Relaxed structures from a DFT study of interstitial Hf in Al3Hf (I4/mmm)

They can include metastable forms and reference structures, such as a clean host or a free molecule. Learned potentials proposed many of the starting structures, and made any amorphous part.

A periodic cell (108 Al and 37 Hf atoms), relaxed in r2SCAN:
145
Lattice="0 -11.7659 -8.8561 0 -11.7659 8.8561 -11.7659 0 -8.8561" pbc="T T T"
Al -11.717 -13.763 -15.492
Al -9.774 -11.817 -15.488
Al -11.498 -9.805 -15.369
Al -11.758 -15.694 -13.287
Hf -9.806 -13.753 -13.275
Al -7.865 -11.816 -13.296
Al -11.743 -11.78 -13.215
Hf -9.759 -9.804 -13.245
Al -11.743 -7.829 -13.215
Al -11.741 -17.641 -11.073
Al -9.813 -15.701 -11.063
Al -7.874 -13.765 -11.063
Al -11.757 -13.733 -11.057
Al -5.989 -11.905 -11.079
Al -9.792 -11.772 -11.06
Al -11.758 -9.805 -11.064
Al -7.771 -9.805 -11.055
Al -9.792 -7.837 -11.061
Al -11.757 -5.876 -11.057
Al -9.819 -17.667 -8.854
Hf -11.762 -15.687 -8.857
Hf -7.848 -15.694 -8.855
Al -9.807 -9.805 -8.853
Hf -11.762 -3.922 -8.857
Hf -7.848 -3.915 -8.855
Al -9.819 -1.942 -8.854
Al -9.81 -13.731 -8.849
Al -5.881 -13.718 -8.84
Hf -7.862 -11.773 -8.845
Hf -3.841 -11.695 -8.837
Al -5.901 -9.804 -8.75
Hf -3.841 -7.913 -8.836
Hf -7.862 -7.835 -8.845
Al -9.81 -5.878 -8.849
Al -5.881 -5.89 -8.838
Al -1.941 -9.805 -7.59
Al -7.858 -21.571 -6.662
Al -5.878 -19.584 -6.664
Al -3.918 -17.627 -6.664
Al -5.892 -15.687 -6.652
Al -1.956 -15.674 -6.653
Al -5.892 -3.922 -6.652
Al -9.774 -19.557 -6.631
Al -11.718 -17.612 -6.636
Al -7.843 -17.629 -6.647
Al -9.799 -15.677 -6.647
Al -7.851 -13.732 -6.648
Al -3.956 -13.749 -6.641
Al -9.806 -11.775 -6.645
Al -5.918 -11.796 -6.63
Al -7.857 -9.805 -6.63
Al -9.806 -7.834 -6.645
Al -5.918 -7.814 -6.629
Al -11.765 -5.877 -6.647
Al -7.851 -5.877 -6.647
Al -3.956 -5.86 -6.641
Al -9.799 -3.931 -6.647
Al -7.843 -1.98 -6.647
Al -1.937 -12.015 -6.519
Al -4.145 -9.805 -6.494
Al -1.937 -7.594 -6.519
Hf -5.967 -21.57 -4.513
Al -3.942 -19.604 -4.539
Hf -1.963 -17.622 -4.458
Al -11.751 -11.785 -4.464
Hf -9.781 -9.805 -4.45
Hf -1.947 -9.805 -4.476
Al -11.751 -7.825 -4.464
Al -7.866 -19.558 -4.442
Hf -9.807 -17.621 -4.419
Hf -5.895 -17.617 -4.449
Al -11.759 -15.68 -4.43
Al -7.848 -15.678 -4.431
Al -3.931 -15.681 -4.437
Hf -9.798 -13.732 -4.431
Hf -5.891 -13.734 -4.424
Hf -1.957 -13.75 -4.4
Al -7.845 -11.778 -4.418
Al -3.929 -11.776 -4.361
Hf -5.908 -9.805 -4.388
Al -7.846 -7.832 -4.418
Al -3.929 -7.833 -4.36
Hf -9.798 -5.877 -4.431
Hf -5.891 -5.876 -4.424
Hf -1.957 -5.859 -4.4
Al -7.849 -3.931 -4.431
Al -3.931 -3.928 -4.437
Hf -5.895 -1.993 -4.449
Hf -4.214 -21.566 -2.327
Al -1.983 -19.431 -2.338
Al -11.516 -9.805 -2.32
Al -5.993 -19.467 -2.223
Al -7.875 -17.609 -2.207
Al -3.951 -17.632 -2.236
Al -9.813 -15.673 -2.206
Al -5.89 -15.686 -2.206
Al -1.955 -15.69 -2.212
Al -11.742 -13.733 -2.217
Al -7.838 -13.736 -2.208
Al -3.924 -13.736 -2.207
Al -9.769 -11.809 -2.214
Al -5.884 -11.773 -2.204
Al -1.954 -11.765 -2.21
Al -7.846 -9.805 -2.202
Al -3.914 -9.805 -2.211
Al -9.769 -7.8 -2.214
Al -5.884 -7.837 -2.204
Al -1.954 -7.844 -2.21
Al -7.838 -5.873 -2.208
Al -3.925 -5.873 -2.207
Al -5.89 -3.924 -2.206
Al -1.955 -3.919 -2.213
Al -3.952 -1.978 -2.236
Al -1.906 -21.571 -1.121
Hf -0.049 -23.457 0.017
Hf -0.049 -19.684 0.017
Al -1.944 -17.64 -0.035
Hf -3.921 -15.697 -0.008
Al -5.875 -13.734 -0.005
Al -1.959 -13.732 -0.005
Hf -7.83 -11.774 0.004
Hf -3.916 -11.77 -0.013
Hf 0 -11.763 0.004
Al -9.769 -9.805 -0.009
Al -5.875 -9.805 -0.011
Al -1.962 -9.805 -0.001
Hf -7.83 -7.835 0.005
Hf -3.916 -7.839 -0.014
Hf 0 -7.846 0.004
Al -5.875 -5.875 -0.006
Al -1.959 -5.877 -0.005
Hf -3.921 -3.913 -0.008
Al -1.944 -1.969 -0.035
Al -1.956 -15.701 2.203
Al -3.919 -13.748 2.192
Al 0.001 -13.732 2.209
Al -5.877 -11.791 2.193
Al -1.968 -11.771 2.208
Al -3.917 -9.805 2.173
Al 0.001 -9.805 2.217
Al -1.968 -7.838 2.207
Al -3.943 -11.771 4.323
Hf -1.964 -13.753 4.398
Hf -1.95 -9.805 4.462
Al -1.986 -11.944 6.518

A periodic cell (108 Al and 37 Hf atoms), relaxed in r2SCAN:
145
Lattice="0 -11.7659 -8.8561 0 -11.7659 8.8561 -11.7659 0 -8.8561" pbc="T T T"
Hf -11.75 -11.746 -17.679
Al -11.763 -13.725 -15.499
Al -9.805 -11.766 -15.501
Al -11.727 -9.805 -15.459
Al -11.763 -15.696 -13.345
Hf -9.811 -13.722 -13.293
Al -11.764 -11.772 -13.272
Al -7.866 -11.759 -13.31
Hf -9.806 -9.808 -13.278
Al -11.755 -7.849 -13.202
Al -11.494 -17.614 -11.173
Al -9.776 -15.653 -11.08
Al -7.872 -13.764 -11.062
Al -11.747 -13.741 -11.088
Al -9.794 -11.772 -11.075
Al -11.754 -9.811 -11.069
Al -7.877 -9.772 -11.065
Al -9.802 -7.838 -11.058
Al -11.761 -5.872 -11.069
Al -6.154 -11.802 -10.969
Al -9.824 -21.538 -8.881
Al -9.818 -13.769 -8.863
Hf -11.738 -11.782 -8.89
Hf -3.9 -11.738 -8.915
Al -9.805 -9.796 -8.857
Al -5.845 -9.771 -8.904
Hf -11.758 -7.832 -8.871
Al -9.804 -5.882 -8.855
Hf -11.762 -3.921 -8.853
Hf -7.874 -3.909 -8.86
Al -9.817 -1.957 -8.857
Al -9.781 -17.658 -8.832
Hf -7.836 -15.694 -8.849
Hf -3.914 -15.684 -8.849
Al -5.884 -13.721 -8.797
Al -1.945 -13.716 -8.822
Hf -7.864 -11.765 -8.83
Hf -7.85 -7.844 -8.843
Al -5.95 -5.849 -8.844
Hf -3.931 -7.707 -8.698
Al -1.984 -9.775 -8.522
Al -7.862 -21.549 -6.653
Al -5.92 -19.611 -6.683
Al -3.913 -17.639 -6.67
Al -11.689 -13.749 -6.653
Al -3.924 -13.721 -6.651
Al -11.718 -9.792 -6.685
Al -9.785 -19.633 -6.633
Al -7.842 -17.65 -6.641
Al -9.775 -15.678 -6.64
Al -5.884 -15.691 -6.643
Al -1.957 -15.695 -6.635
Al -7.837 -13.733 -6.642
Al -9.791 -11.772 -6.646
Al -5.886 -11.766 -6.645
Al -1.968 -11.778 -6.615
Al -7.843 -9.807 -6.642
Al -3.98 -9.823 -6.589
Al -5.929 -7.858 -6.601
Al -9.804 -7.843 -6.644
Al -11.761 -5.884 -6.641
Al -7.856 -5.879 -6.64
Al -9.81 -3.918 -6.644
Al -5.959 -3.902 -6.633
Al -7.872 -1.972 -6.646
Al -11.591 -17.66 -6.524
Al -1.952 -7.976 -6.462
Al -4.108 -5.835 -6.5
Al -3.897 -19.642 -4.762
Hf -5.897 -17.671 -4.463
Al -3.936 -15.7 -4.464
Hf -9.783 -5.886 -4.455
Hf -5.827 -21.625 -4.446
Al -7.824 -19.644 -4.405
Hf -9.778 -17.653 -4.407
Hf -1.981 -17.678 -4.371
Al -11.761 -15.66 -4.371
Al -7.83 -15.694 -4.429
Hf -9.773 -13.742 -4.426
Hf -5.886 -13.729 -4.433
Hf -1.967 -13.733 -4.437
Al -11.697 -11.802 -4.442
Al -7.843 -11.768 -4.431
Al -3.931 -11.775 -4.42
Hf -9.797 -9.806 -4.443
Hf -5.889 -9.818 -4.415
Hf -1.963 -9.825 -4.386
Al -7.842 -7.855 -4.429
Al -3.939 -7.846 -4.361
Hf -5.91 -5.868 -4.396
Hf -1.958 -5.87 -4.446
Al -7.83 -3.882 -4.423
Al -3.934 -3.901 -4.354
Hf -5.826 -1.865 -4.417
Al -3.926 -23.121 -3.013
Al -4.196 -17.666 -2.291
Al -1.966 -15.599 -2.287
Hf -2.939 -20.591 -2.214
Al -5.856 -19.721 -2.186
Al -7.81 -17.68 -2.205
Al -9.781 -15.704 -2.212
Al -5.928 -15.652 -2.222
Al -11.719 -13.765 -2.208
Al -7.866 -13.712 -2.217
Al -3.942 -13.734 -2.222
Al -5.887 -11.779 -2.217
Al -1.963 -11.784 -2.216
Al -9.837 -11.737 -2.224
Al -7.845 -9.812 -2.228
Al -3.926 -9.818 -2.212
Al -9.771 -7.879 -2.221
Al -5.893 -7.84 -2.216
Al -1.956 -7.833 -2.217
Al -7.854 -5.879 -2.211
Al -3.918 -5.866 -2.213
Al -5.901 -3.91 -2.198
Al -1.94 -3.917 -2.208
Al -3.915 -2.051 -2.143
Al -1.956 -18.059 -1.415
Al -5.886 -13.756 -0.058
Al -1.947 -13.749 -0.075
Al -5.893 -9.801 -0.083
Al -1.943 -9.805 -0.068
Hf -0.055 -19.557 0.016
Hf -3.865 -15.781 -0.017
Hf -0.056 -15.785 -0.013
Hf -7.869 -11.763 -0.023
Hf -3.923 -11.781 0.016
Hf -7.841 -7.842 -0.008
Hf -3.919 -7.825 -0.043
Al -5.883 -5.878 -0.014
Al -1.95 -5.876 -0.009
Al -1.964 -17.628 1.027
Al -3.93 -9.675 2.033
Al -3.972 -13.905 2.092
Al -6.056 -11.756 2.095
Al -1.774 -11.815 2.07
Al -1.901 -7.828 2.16
Al -1.909 -15.511 2.335
Al -3.917 -11.788 3.4
Hf -1.95 -9.944 4.268
Hf -2.016 -13.635 4.443
Al -0.037 -7.879 4.474
Al -0.024 -9.696 6.612
Al -1.685 -11.751 6.717

A periodic cell (108 Al and 37 Hf atoms), relaxed in r2SCAN:
145
Lattice="0 -11.7659 -8.8561 0 -11.7659 8.8561 -11.7659 0 -8.8561" pbc="T T T"
Al -9.805 -12.081 -15.376
Hf -9.805 -9.805 -13.361
Hf -9.805 -13.761 -13.24
Al -7.831 -11.779 -13.207
Al -9.805 -15.687 -11.066
Al -7.838 -13.729 -11.061
Al -9.805 -11.765 -11.067
Al -5.881 -11.772 -11.06
Al -7.845 -9.805 -11.067
Al -9.805 -7.844 -11.067
Al -5.894 -17.659 -8.851
Al -9.805 -17.625 -8.859
Hf -7.84 -15.682 -8.859
Al -9.805 -13.725 -8.858
Al -5.885 -13.725 -8.86
Al -1.951 -13.716 -8.852
Hf -11.762 -11.762 -8.859
Hf -7.848 -11.762 -8.859
Hf -3.928 -11.769 -8.859
Al -9.805 -9.805 -8.869
Al -5.884 -9.805 -8.858
Al -1.985 -9.805 -8.859
Hf -11.762 -7.847 -8.859
Hf -7.848 -7.848 -8.859
Hf -3.928 -7.84 -8.858
Al -9.805 -5.884 -8.858
Al -5.885 -5.885 -8.86
Hf -7.84 -3.927 -8.859
Al -9.805 -1.985 -8.859
Hf -11.729 -23.495 -8.845
Hf -11.729 -19.646 -8.845
Hf -7.88 -19.646 -8.845
Al -9.805 -21.57 -7.393
Al -7.838 -13.736 -6.656
Al -9.805 -11.77 -6.657
Al -5.873 -11.772 -6.656
Al -7.839 -9.805 -6.657
Al -9.805 -7.839 -6.657
Al -5.873 -7.838 -6.656
Al -7.838 -5.873 -6.656
Al -5.837 -19.557 -6.629
Al -7.792 -17.603 -6.629
Al -3.914 -17.637 -6.648
Al -9.805 -15.7 -6.645
Al -5.872 -15.68 -6.648
Al -1.972 -15.696 -6.648
Al -0.053 -13.773 -6.629
Al -3.93 -13.738 -6.649
Al -2.007 -11.818 -6.629
Al -3.91 -9.805 -6.646
Al -2.007 -7.791 -6.629
Al -3.93 -5.871 -6.648
Al -9.805 -3.91 -6.645
Al -5.872 -3.93 -6.648
Al -7.792 -2.007 -6.629
Al -7.529 -21.571 -6.519
Al -9.805 -19.294 -6.519
Al -0.315 -9.805 -6.519
Hf -9.805 -13.764 -4.466
Al -7.828 -11.782 -4.532
Hf -5.845 -9.805 -4.466
Al -7.828 -7.828 -4.532
Hf -9.805 -5.845 -4.466
Hf -5.849 -21.571 -4.384
Al -7.831 -19.596 -4.351
Al -3.924 -19.589 -4.421
Hf -9.805 -17.614 -4.383
Hf -5.872 -17.638 -4.422
Hf -1.976 -17.634 -4.442
Al -7.824 -15.69 -4.421
Al -3.922 -15.688 -4.438
Al -0.021 -15.686 -4.421
Hf -5.869 -13.741 -4.442
Hf -1.972 -13.738 -4.422
Al -3.92 -11.786 -4.421
Al -0.013 -11.779 -4.351
Hf -9.805 -9.805 -4.354
Hf -1.995 -9.805 -4.384
Al -3.92 -7.823 -4.421
Al -0.014 -7.83 -4.351
Hf -5.869 -5.868 -4.442
Hf -1.972 -5.872 -4.422
Al -7.824 -3.92 -4.421
Al -3.922 -3.922 -4.438
Hf -5.872 -1.972 -4.423
Al -9.805 -12.014 -2.395
Al -7.596 -9.805 -2.395
Al -9.805 -7.596 -2.395
Al -3.923 -21.571 -2.209
Al -5.881 -19.603 -2.204
Al -2.011 -19.559 -2.23
Al -7.838 -17.646 -2.204
Al -3.928 -17.638 -2.212
Al -0.051 -17.599 -2.23
Al -9.805 -15.689 -2.209
Al -5.872 -15.693 -2.212
Al -1.972 -15.682 -2.212
Al -7.793 -13.777 -2.23
Al -3.916 -13.737 -2.212
Al -0.006 -13.729 -2.204
Al -5.833 -11.817 -2.23
Al -1.963 -11.772 -2.204
Al -3.921 -9.805 -2.209
Al 0 -9.805 -2.211
Al -5.833 -7.793 -2.23
Al -1.963 -7.837 -2.204
Al -3.916 -5.872 -2.212
Al -0.007 -5.88 -2.204
Al -7.793 -5.833 -2.23
Al -5.872 -3.916 -2.212
Al -1.972 -3.927 -2.212
Al -3.928 -1.971 -2.213
Hf -9.805 -9.805 -1.033
Al -1.95 -17.659 0.005
Hf -3.922 -15.688 -0.002
Hf -0.004 -15.682 -0.002
Al -5.894 -13.716 0.005
Al -1.959 -13.725 -0.004
Hf -3.916 -11.77 -0.003
Hf -7.88 -11.729 0.011
Al -5.859 -9.805 -0.003
Al -1.96 -9.805 -0.002
Hf -3.916 -7.84 -0.002
Al -1.959 -5.885 -0.004
Hf -3.922 -3.922 -0.002
Hf -0.004 -3.927 -0.002
Al -0.053 -17.603 2.228
Al -1.972 -15.68 2.208
Al -3.914 -13.738 2.208
Al -0.006 -13.736 2.2
Al -5.837 -11.818 2.227
Al -1.971 -11.772 2.2
Al -3.934 -9.805 2.211
Al -0.005 -9.805 2.199
Al -1.971 -7.838 2.2
Al -0.006 -5.873 2.2
Al -0.016 -11.782 4.324
Al -0.016 -7.828 4.324
Al -0.021 -15.69 4.435
Hf -1.976 -13.741 4.414
Al -3.924 -11.786 4.434
Hf -1.998 -9.805 4.39
Al -0.248 -9.805 6.462
Al -0.051 -13.777 6.626
Al -2.011 -11.817 6.626

A periodic cell (192 Al and 64 Hf atoms), relaxed in r2SCAN:
256
Lattice="0 0 17.7123 0 15.6879 8.8561 -15.6879 0 -8.8561" pbc="T T T"
Al -13.727 0 -6.642
Al -11.766 0 -4.428
Al -7.844 0 -4.428
Hf -13.727 1.961 -4.428
Hf -9.805 1.961 -4.428
Al -11.766 3.922 -4.428
Hf -13.727 5.883 -4.428
Al -13.727 0 -2.214
Al -9.805 0 -2.214
Al -5.883 0 -2.214
Al -11.766 1.961 -2.214
Al -7.844 1.961 -2.214
Al -13.727 3.922 -2.214
Al -9.805 3.922 -2.214
Al -11.766 5.883 -2.214
Al -13.727 7.844 -2.214
Hf -11.766 0 0
Hf -7.844 0 0
Hf -3.922 0 0
Hf 0 0 0
Al -13.727 1.961 0
Al -9.805 1.961 0
Al -5.883 1.961 0
Al -1.961 1.961 0
Hf -11.766 3.922 0
Hf -7.844 3.922 0
Hf -3.922 3.922 0
Al -13.727 5.883 0
Al -9.805 5.883 0
Al -5.883 5.883 0
Hf -11.766 7.844 0
Hf -7.844 7.844 0
Al -13.727 9.805 0
Al -9.805 9.805 0
Hf -11.766 11.766 0
Al -13.727 13.727 0
Al -13.727 0 2.214
Al -9.805 0 2.214
Al -5.883 0 2.214
Al -1.961 0 2.214
Al -11.766 1.961 2.214
Al -7.844 1.961 2.214
Al -3.922 1.961 2.214
Al 0 1.961 2.214
Al -13.727 3.922 2.214
Al -9.805 3.922 2.214
Al -5.883 3.922 2.214
Al -1.961 3.922 2.214
Al -11.766 5.883 2.214
Al -7.844 5.883 2.214
Al -3.922 5.883 2.214
Al -13.727 7.844 2.214
Al -9.805 7.844 2.214
Al -5.883 7.844 2.214
Al -11.766 9.805 2.214
Al -7.844 9.805 2.214
Al -13.727 11.766 2.214
Al -9.805 11.766 2.214
Al -11.766 13.727 2.214
Al -11.766 0 4.428
Al -7.844 0 4.428
Al -3.922 0 4.428
Al 0 0 4.428
Hf -13.727 1.961 4.428
Hf -9.805 1.961 4.428
Hf -5.883 1.961 4.428
Hf -1.961 1.961 4.428
Al -11.766 3.922 4.428
Al -7.844 3.922 4.428
Al -3.922 3.922 4.428
Al 0 3.922 4.428
Hf -13.727 5.883 4.428
Hf -9.805 5.883 4.428
Hf -5.883 5.883 4.428
Hf -1.961 5.883 4.428
Al -11.766 7.844 4.428
Al -7.844 7.844 4.428
Al -3.922 7.844 4.428
Al 0 7.844 4.428
Hf -13.727 9.805 4.428
Hf -9.805 9.805 4.428
Hf -5.883 9.805 4.428
Hf -1.961 9.805 4.428
Al -11.766 11.766 4.428
Al -7.844 11.766 4.428
Al -3.922 11.766 4.428
Hf -13.727 13.727 4.428
Hf -9.805 13.727 4.428
Hf -5.883 13.727 4.428
Al -13.727 0 6.642
Al -9.805 0 6.642
Al -5.883 0 6.642
Al -1.961 0 6.642
Al -11.766 1.961 6.642
Al -7.844 1.961 6.642
Al -3.922 1.961 6.642
Al 0 1.961 6.642
Al -13.727 3.922 6.642
Al -9.805 3.922 6.642
Al -5.883 3.922 6.642
Al -1.961 3.922 6.642
Al -11.766 5.883 6.642
Al -7.844 5.883 6.642
Al -3.922 5.883 6.642
Al 0 5.883 6.642
Al -13.727 7.844 6.642
Al -9.805 7.844 6.642
Al -5.883 7.844 6.642
Al -1.961 7.844 6.642
Al -11.766 9.805 6.642
Al -7.844 9.805 6.642
Al -3.922 9.805 6.642
Al 0 9.805 6.642
Al -13.727 11.766 6.642
Al -9.805 11.766 6.642
Al -5.883 11.766 6.642
Al -1.961 11.766 6.642
Al -11.766 13.727 6.642
Al -7.844 13.727 6.642
Al -3.922 13.727 6.642
Hf -11.766 0 8.856
Hf -7.844 0 8.856
Hf -3.922 0 8.856
Hf 0 0 8.856
Al -13.727 1.961 8.856
Al -9.805 1.961 8.856
Al -5.883 1.961 8.856
Al -1.961 1.961 8.856
Hf -11.766 3.922 8.856
Hf -7.844 3.922 8.856
Hf -3.922 3.922 8.856
Hf 0 3.922 8.856
Al -13.727 5.883 8.856
Al -9.805 5.883 8.856
Al -5.883 5.883 8.856
Al -1.961 5.883 8.856
Hf -11.766 7.844 8.856
Hf -7.844 7.844 8.856
Hf -3.922 7.844 8.856
Hf 0 7.844 8.856
Al -13.727 9.805 8.856
Al -9.805 9.805 8.856
Al -5.883 9.805 8.856
Al -1.961 9.805 8.856
Hf -11.766 11.766 8.856
Hf -7.844 11.766 8.856
Hf -3.922 11.766 8.856
Hf 0 11.766 8.856
Al -13.727 13.727 8.856
Al -9.805 13.727 8.856
Al -5.883 13.727 8.856
Al -1.961 13.727 8.856
Al -9.805 0 11.07
Al -5.883 0 11.07
Al -1.961 0 11.07
Al -11.766 1.961 11.07
Al -7.844 1.961 11.07
Al -3.922 1.961 11.07
Al 0 1.961 11.07
Al -13.727 3.922 11.07
Al -9.805 3.922 11.07
Al -5.883 3.922 11.07
Al -1.961 3.922 11.07
Al -11.766 5.883 11.07
Al -7.844 5.883 11.07
Al -3.922 5.883 11.07
Al 0 5.883 11.07
Al -13.727 7.844 11.07
Al -9.805 7.844 11.07
Al -5.883 7.844 11.07
Al -1.961 7.844 11.07
Al -11.766 9.805 11.07
Al -7.844 9.805 11.07
Al -3.922 9.805 11.07
Al 0 9.805 11.07
Al -13.727 11.766 11.07
Al -9.805 11.766 11.07
Al -5.883 11.766 11.07
Al -1.961 11.766 11.07
Al -11.766 13.727 11.07
Al -7.844 13.727 11.07
Al -3.922 13.727 11.07
Al 0 13.727 11.07
Al -3.922 0 13.284
Al 0 0 13.284
Hf -5.883 1.961 13.284
Hf -1.961 1.961 13.284
Al -7.844 3.922 13.284
Al -3.922 3.922 13.284
Al 0 3.922 13.284
Hf -9.805 5.883 13.284
Hf -5.883 5.883 13.284
Hf -1.961 5.883 13.284
Al -11.766 7.844 13.284
Al -7.844 7.844 13.284
Al -3.922 7.844 13.284
Al 0 7.844 13.284
Hf -13.727 9.805 13.284
Hf -9.805 9.805 13.284
Hf -5.883 9.805 13.284
Hf -1.961 9.805 13.284
Al -11.766 11.766 13.284
Al -7.844 11.766 13.284
Al -3.922 11.766 13.284
Al 0 11.766 13.284
Hf -13.727 13.727 13.284
Hf -9.805 13.727 13.284
Hf -5.883 13.727 13.284
Hf -1.961 13.727 13.284
Al -1.961 0 15.498
Al -3.922 1.961 15.498
Al 0 1.961 15.498
Al -5.883 3.922 15.498
Al -1.961 3.922 15.498
Al -7.844 5.883 15.498
Al -3.922 5.883 15.498
Al 0 5.883 15.498
Al -9.805 7.844 15.498
Al -5.883 7.844 15.498
Al -1.961 7.844 15.498
Al -11.766 9.805 15.498
Al -7.844 9.805 15.498
Al -3.922 9.805 15.498
Al 0 9.805 15.498
Al -13.727 11.766 15.498
Al -9.805 11.766 15.498
Al -5.883 11.766 15.498
Al -1.961 11.766 15.498
Al -11.766 13.727 15.498
Al -7.844 13.727 15.498
Al -3.922 13.727 15.498
Al 0 13.727 15.498
Hf 0 3.922 17.712
Al -1.961 5.883 17.712
Hf -3.922 7.844 17.712
Hf 0 7.844 17.712
Al -5.883 9.805 17.712
Al -1.961 9.805 17.712
Hf -7.844 11.766 17.712
Hf -3.922 11.766 17.712
Hf 0 11.766 17.712
Al -9.805 13.727 17.712
Al -5.883 13.727 17.712
Al -1.961 13.727 17.712
Al 0 5.883 19.926
Al -1.961 7.844 19.926
Al -3.922 9.805 19.926
Al 0 9.805 19.926
Al -5.883 11.766 19.926
Al -1.961 11.766 19.926
Al -7.844 13.727 19.926
Al -3.922 13.727 19.926
Al 0 13.727 19.926
Al 0 11.766 22.14
Hf -1.961 13.727 22.14
Al 0 13.727 24.354
